[a mean-field microkinetic model on optB88-vdW//rev-vdW-DF2 (worse than guessing on published processes)] RuH2(PF3)4/N2H4 thermal ALD process for Ru on Ru(0001), doses: 10 Pa for 2 s then 100 Pa for 10 s, with 5 s purges (remark: this model missed its lab check; unlimited, CVD-like growth from an endless supply of gas; not yet steady): net Ru growth per cycle (100 °C) = 0.70 atoms/nm²